1. Ru<sub>2</sub>O<sub>3</sub> (space group C2/c): MACE-MPA-0 (machine-learned potential) Voigt–Reuss–Hill shear modulus 58.25 GPa, Young's modulus (Voigt–Reuss–Hill average) 162.2 GPa
2. ZrMoN<sub>2</sub> (space group P-6m2): PET-OMAD-S (machine-learned potential) Voigt–Reuss–Hill shear modulus 176.2 GPa, Young's modulus (Voigt–Reuss–Hill average) 437.4 GPa, C<sub>11</sub> 509.2 GPa, C<sub>12</sub> 143.6 GPa, C<sub>13</sub> 159.1 GPa, C<sub>33</sub> 603.5 GPa
3. MoO<sub>3</sub> (space group P4/nmm): PBE (remark: doubtful) Voigt–Reuss–Hill shear modulus 58.90 GPa, Young's modulus (Voigt–Reuss–Hill average) 141.3 GPa, C<sub>11</sub> 262.0 GPa, C<sub>12</sub> 132.1 GPa, C<sub>13</sub> 46.51 GPa, C<sub>33</sub> 43.80 GPa
4. ScAlO<sub>3</sub> (space group R-3): rigid-ion Morse (force field) Voigt–Reuss–Hill shear modulus 103.9 GPa, Young's modulus (Voigt–Reuss–Hill average) 272.1 GPa, C<sub>11</sub> 406.4 GPa, C<sub>12</sub> 158.6 GPa, C<sub>13</sub> 152.0 GPa, C<sub>33</sub> 400.0 GPa; vs measured: ScAlO3 (perovskite, Pnma): shear modulus 140 GPa (isotropic aggregate)
5. Co<sub>2</sub>PdNi (space group Pmmm): EAM (force field) Voigt–Reuss–Hill shear modulus 53.72 GPa, Young's modulus (Voigt–Reuss–Hill average) 145.5 GPa, Poisson's ratio from the Hill-averaged bulk and shear moduli 0.354, longitudinal wave velocity of the polycrystalline aggregate 4.969 km s⁻¹, polycrystalline transverse sound velocity 2.361 km s⁻¹, θ<sub>D</sub> from the mean sound velocity 343.6 K
6. Pd<sub>6</sub>SiGe<sub>2</sub> (space group P-6): PET-OMat-S (machine-learned potential) Voigt–Reuss–Hill shear modulus 31.15 GPa, Young's modulus (Voigt–Reuss–Hill average) 87.17 GPa, highest Γ-point phonon frequency of the simulation cell 293.6 1/cm, enthalpy of mixing ΔH<sub>mix</sub> from the P31m end members Pd<sub>2</sub>Ge and Pd<sub>2</sub>Si 7.091 meV/atom
7. NbWGe<sub>2</sub>Si<sub>2</sub> (space group C2/m): PET-MAD-S 1.6 (machine-learned potential) Voigt–Reuss–Hill shear modulus 144.5 GPa, Young's modulus (Voigt–Reuss–Hill average) 334.8 GPa, Poisson's ratio from the Hill-averaged bulk and shear moduli 0.158, longitudinal wave velocity of the polycrystalline aggregate 6.300 km s⁻¹, polycrystalline transverse sound velocity 4.014 km s⁻¹, θ<sub>D</sub> from the mean sound velocity 535.6 K
8. Cd3ZnTeSe3 (space group R3m): PET-OMAD-S (machine-learned potential) Voigt–Reuss–Hill shear modulus 17.14 GPa, Young's modulus (Voigt–Reuss–Hill average) 46.19 GPa, highest Γ-point phonon frequency of the simulation cell 189.4 1/cm, enthalpy of mixing ΔH<sub>mix</sub> from the P-43m end members Cd<sub>3</sub>ZnTe<sub>4</sub> and Cd<sub>3</sub>ZnSe<sub>4</sub> 12.11 meV/atom, Poisson's ratio from the Hill-averaged bulk and shear moduli 0.347, longitudinal wave velocity of the polycrystalline aggregate 3.592 km s⁻¹